Li₂InBiCl₆ (R3̄) by PBEsol → lowest optical phonon at the zone centre (negative if imaginary) 41.32 cm⁻¹, mean electronic relative permittivity 3.730, long-wavelength refractive index (mean over directions) 1.931, birefringence (extraordinary less ordinary index) 0.015